Calculated properties

r2SCAN on r2SCAN+rVV10 geometries gives a surface Si atom (bonded to 3 N, and to C of the adsorbate; 0.3 Å below the adsorbate-free surface's top heavy atom; one of 2 alike) beside intact adsorbed pyridine on bare β-Si3N4 (0001) surface (0.67 nm⁻² coverage) (remark: the surface is metastable, as it has a lower form) a Bader charge of Si (ground state) of 2.97 e, a Bader charge of Si (with the core hole, counting its charge) of 2.63 e and a range of the initial-state Si 2p3/2 shifts over the like atoms (highest less lowest) of 0.07 eV. scalar-relativistic r2SCAN gives an isolated pair of neutral Fe and Ga atoms (lowest electronic state found) an energy of the next electron configuration found above the lowest (0.3 Å apart) of 0.52 eV, an energy of the next electron configuration found above the lowest (0.8 Å apart) of 0.81 eV, an energy of the next electron configuration found above the lowest (0.9 Å apart) of 0.44 eV, an energy of the next electron configuration found above the lowest (1 Å apart) of 0.50 eV, an energy of the next electron configuration found above the lowest (1.1 Å apart) of 0.77 eV and an energy of the next electron configuration found above the lowest (1.2 Å apart) of 0.34 eV. HSE06+rVV10 on r2SCAN+rVV10 geometries predicts that single Mg atom on free-standing monolayer 1H-WSe2 with a single W vacancy (remark: the same calculation in r2SCAN+rVV10 missed its lab check) has a binding energy (at its deepest site, against the free atom, positive if bound) of 5.24 eV and an energy relative to an adatom on the pristine sheet (at its deepest site) of -4.93 eV. transition-state theory on rev-vdW-DF2//r2SCAN+rVV10 gives MoCl5 adsorbed on a full inhibitor layer of acetic acid (bound by AcOH + OH* → C2H3O2* + H2O; 4.5 per nm²) on hydroxylated m-ZrO2(-111), bridging OH coverage 4.5 nm⁻² (supercell area 1.33 nm², p_gas = 10 Pa) (remark: not checked against measurements; with estimated vibrations) a log10 of the equilibrium fractional coverage by the intact molecule, ignoring reactions (400 °C) of -9.0. transition-state theory on HSE06-D3(BJ)//r2SCAN+rVV10 predicts that the reaction O-H* + HfCl4 → O-HfCl3* + HCl at a full inhibitor layer of aniline (bound by aniline → C6H6N* + H*; 1.4 per nm²) on dried a-SiO2 with strained, exposed Si sites and 1.4 free OH/nm² (supercell area 1.45 nm², p_gas = 10 Pa) (remark: not checked against measurements; one patch of a glass that a learned potential made; the slab has a lower form; with estimated vibrations) has a Arrhenius activation energy of the reaction from the adsorbed state (250 °C) of 0.64 eV, a log10 of the rate constant of the reaction from the adsorbed state in s⁻¹ (250 °C) of 6.9, a log10 of the reverse rate constant in s⁻¹ (250 °C) of 8.0, a Arrhenius activation energy of desorption of the gaseous product (250 °C) of 0.40 eV, a log10 of the rate constant of desorption of the gaseous product in s⁻¹ (250 °C) of 11.5 and a log10 of the reaction probability per collision (250 °C) of 0.0. HSE06-D3(BJ)//r2SCAN+rVV10 gives a neutral C atom on Si's site in Br/Si(001)-(2×1) (2.36 nm² surface cell) (remark: r2SCAN+rVV10 missed its lab check) a segregation energy from the ninth atomic layer to the top atomic layer (negative if favourable) of 0.61 eV, a segregation energy from the ninth atomic layer to the second atomic layer (negative if favourable) of -0.47 eV, a segregation energy from the ninth atomic layer to the third atomic layer (between the dimer rows) (negative if favourable) of 0.45 eV, a segregation energy from the ninth atomic layer to the third atomic layer (under a dimer row) (negative if favourable) of -0.46 eV, a segregation energy from the ninth atomic layer to the fourth atomic layer (between the dimer rows) (negative if favourable) of 0.30 eV and a segregation energy from the ninth atomic layer to the fourth atomic layer (under a dimer row) (negative if favourable) of -0.42 eV. DFT (r2SCAN) predicts that a Zn atom (neighbours O at 1.85 and 2.04 Å; nearest metal Ga at 2.76 Å; 2.39 Å from the defect) with the most spin in its sphere at an O vacancy holding one H (charge 0; as H on metal; the missing O was bonded to 2 Ga and 1 Zn; nearest metals Ga at 1.8 Å, Ga at 2.0 Å, Zn at 2.4 Å, Ga at 3.6 Å and Ga at 3.7 Å) in amorphous Ga-Zn mixed oxide with a molar Ga-to-Zn ratio of 1:1 (remark: a learned potential made the glass; this form is never the stable one in HSE06) has a net s spin on the atom (in its PAW sphere) of 0.148 electrons, a net p spin on the atom (in its PAW sphere) of 0.077 electrons and a net d spin on the atom (in its PAW sphere) of -0.005 electrons. rev-vdW-DF2 predicts that C2 adsorbed on Ir(211) has a shortest bond from adsorbate C to surface Ir of 2.00 Å and a C-C bond length within the adsorbate of 1.41 Å. harmonic transition-state theory on rev-vdW-DF2 gives scission of surface-bound CCCHCO into surface-bound CHCC and CO on Co(0001) (remark: this method missed its lab check on barriers) a log10 of the forward rate constant in s⁻¹ (200 °C) of 8.2, a log10 of the forward rate constant in s⁻¹ (300 °C) of 9.2, a log10 of the forward rate constant in s⁻¹ (400 °C) of 9.9 and a log10 of the backward rate constant in s⁻¹ (300 °C, per site at unit coverages) of 4.5. r2SCAN+rVV10 gives a top Zn atom (originally bonded to 4 F and 1 O) carrying 2 THF on fluorinated wurtzite ZnO(10-10), with 11.9 F per nm² (1.34 nm² cell) (remark: the surface is metastable, as it has a lower form) a Bader charge of the Zn atom of 1.44 e, a total Bader charge of the ligands of 0.19 e, an outward displacement of the Zn atom of 1.50 Å, a length of the Zn atom's shortest bond to the surface of 2.01 Å and a number of the Zn atom's remaining bonds to the surface of 3. optB88-vdW//rev-vdW-DF2 predicts that CH3CNCH3* + O* -> CH3NCCH2* + OH* on Ru (10-11) (remark: the same calculation in rev-vdW-DF2 missed its lab check) has an activation barrier from the separately adsorbed reactants of 1.22 eV. PBE0-D3(BJ)//ωB97X-D3(BJ) gives the pre-reaction complex in the gas-phase reaction of MoOF4 with cyclo[OSiH2OSiH2OSiH2] to give MoO(OSiH2OSiH2OSiH2F)F3 (singlet; second reactant: a molecular model of a siloxane ring of three Si; surface modeled: silica) (remark: not checked against measurements) an enthalpy at 298 K relative to the separated reactants of -48.1 kJ/mol. DFT (r2SCAN) predicts that m-Hf0.5Zr0.5O2 (space group P21/c) with substitutional Nb at 12.5% of cation sites and N at 6.25% of anion sites (fully relaxed, single Hf14Zr14Nb4O60N4 SQS) (remark: not checked against measurements) has a shortest edge of the pseudocubic cell of 5.114 Å, a middle edge of the pseudocubic cell of 5.180 Å and a longest edge of the pseudocubic cell of 5.308 Å. rev-vdW-DF2 gives CH2CCHC(CH2)O adsorbed on Sc/Si-terminated ScSi(010) (axes c < a < b) a shortest bond from adsorbate C to surface Sc of 2.25 Å, a shortest bond from adsorbate O to surface Sc of 2.00 Å, a longest C-C bond length within the adsorbate of 1.48 Å and a C-O bond length within the adsorbate of 1.33 Å. rev-vdW-DF2 gives Mo(110) slab with a CH3 adsorbate layer (surface cell area 1.12 nm²) (remark: a forced packing, past saturation) a mean adsorption energy per adsorbate (negative if bound) (11.6 per nm²) of -1.77 eV. DFT (r2SCAN) gives a twin boundary on the (22-41) plane of WC-structure WC (remark: not checked against measurements) a work of separation to the crystal's plain, relaxed faces of 4.47 J/m² and a work of cleaving the perfect crystal on the boundary's planes of 8.65 J/m². hybrid DFT (HSE06) predicts that an O vacancy near the interface of amorphous HfO2 on amorphous InGaZnO4 (3.7 Å into the amorphous HfO2 from interface 1, at a site bonded to 4 Hf, Fermi level at the VBM of amorphous InGaZnO4, against O2 molecules) (remark: one site in one model; a lower structure may be missing; not checked against measurements) has a formation energy (charge +2) of -3.41 eV. RPBE//rev-vdW-DF2 predicts that the reaction Co(CH2CHCH2)(CO)3(g) + 2/3 Si3H8(g) → CoSi2(s) + CH3CHCH2(g) + 3 CO(g) + 13/6 H2(g) (remark: this method missed its lab check, putting depositions too far uphill) has an electronic reaction energy of 0.18 eV, a reaction free energy with each gas at 1 bar (200 °C) of -2.67 eV, a reaction free energy with each gas at 1 bar (300 °C) of -3.22 eV and a reaction free energy with each gas at 1 bar (400 °C) of -3.77 eV. RPBE gives the bcc Mo(110) / 28.3 O atoms per nm² / bcc W(110) junction (listed bottom to top, strain ≤ 0.3%, close-packed rows parallel) (remark: the same calculation in r2SCAN missed its lab check; an idealized interface; the parted faces rebuild) a work of separation (at the weakest cut) of 0.25 J/m². PBE0-D3(BJ)//ωB97X-D3(BJ) predicts that gaseous TiCpF (name: (cyclopentadienyl)fluorotitanium) (remark: not checked against measurements) has a vertical ionization energy of 6.56 eV, an adiabatic ionization energy of 6.41 eV and a vertical electron affinity of 0.44 eV. ωB97M-V//ωB97X-D3(BJ) predicts that the gas-phase dissociative electron attachment e⁻ + Ru(allyl)(CO)2 → Ru(allyl)(CO)⁻ + CO (remark: not checked against measurements; a ground state's spin is unsure) has a thermochemical threshold energy at 0 K of 1.08 eV. DFT (r2SCAN) gives an unsupported 2.95-nm-thick nanosheet with (110) faces, made of RuAl (Pm-3m) (thickness 14 ML, temperature 300 K, current direction [001], resolved by atomic-sphere weights) (remark: magnetic here, unlike the bulk, perhaps spuriously; functionals differ widely on its moments) a share of the ballistic conductance (layer 7 from the top, Al/Ru) of 7.1 %. rev-vdW-DF2 gives the surface reaction cyclo[C(CH3)(SiCl2)CHCHCHCH](ads) → MeCp(ads) + SiCl2(ads) on PtSi(011) with Si termination (b < a < c setting) (remark: not checked against measurements) a reaction energy (each species adsorbed separately) of 0.43 eV. rev-vdW-DF2 gives Al(CH3CH(CH2)CH3)3(ads) on Al3Sc(111) terminated by a mixed Al/Sc layer (remark: this method missed its lab check) an adsorption energy (negative if bound) of -1.57 eV and a formation energy (against Al(s), CH4(g) and H2(g)) of 6.23 eV. RPBE on r2SCAN geometries gives the recoil ejection of F from the surface of clean W(110) surface after addition of 4.7 F/nm² (F knocked outward at 0° to the surface normal, no atom higher, 2 F-W bonds to the substrate, 0.85 nm² supercell at 0 K) (remark: the same calculation in r2SCAN missed its lab check on differences between elements' cohesive energies) a frozen-atom removal energy (to take neutral F far away with every atom frozen) of 4.95 eV. DFT (LDA) gives polar Pca2₁ Hf0.5Zr0.5O2 containing Y on 6.25% of cation sites together with compensating O-site vacancies on 1.56% of O sites (zero stress, one Hf15Zr15Y2O63 SQS supercell, best unconstrained minimum-energy path found for switching 32 f.u.) (remark: not checked against measurements) a switching barrier of 33.9 meV per formula unit. ωB97M-V//ωB97X-D3(BJ) predicts that TaF3Cl2⁺ → F⁺ + TaF2Cl2 in the gas phase (remark: not checked against measurements) has a dissociation energy at 0 K of 12.13 eV. r2SCAN-D4//ωB97X-D3(BJ) gives the gas-phase dissociative electron attachment e⁻ + GeBrI3 → GeI3 + Br⁻ (remark: not checked against measurements) a thermochemical threshold energy at 0 K of -0.48 eV. DFT (r2SCAN) gives polar orthorhombic (Pca21) Hf0.5Zr0.5O2 with Ti on 6.25% of the cation sites (ε = -2% (biaxial), (001) film, Hf15Zr15Ti2O64 SQS supercell, uniform P reversal along the tetragonal-mediated path) (remark: not checked against measurements) an energy of the reversed state relative to the start, with the dopants left in place of 2.7 meV per formula unit and a spontaneous polarization (half the charge switched along c) of 59.4 μC/cm². hybrid DFT (HSE06) predicts that Gd on Si's site in diamond cubic Si (Fd-3m) (remark: not checked against measurements) has a highest stable charge of 1 e and a lowest stable charge of -1 e. rev-vdW-DF2//r2SCAN+rVV10 predicts that the reaction AlCl3(NH3)* + 3 H* (on O) → Al vacancy holding 3 H + AlCl3(NH3)(g) at a top Al atom (originally bonded to 3 O) on clean (0001)-oriented α-Al2O3 slab (1.37 nm² surface cell) (remark: not checked against measurements; a state may be metastable) has a desorption energy of the etch product of 2.65 eV. DFT (r2SCAN) gives H_i in a-In-Ga-O (In:Ga = 3:1) (q = -1, O–H group with O–Ga = 1.85 Å, O–In = 2.27, 2.40 Å, H···O = 1.99 Å to the next O) (remark: a learned potential made the glass; this method's wavenumbers just missed their lab check) a harmonic O-H stretch wavenumber of 3549 cm-1, a O-H bond length of 0.977 Å and a Bader charge of H of 0.62 e.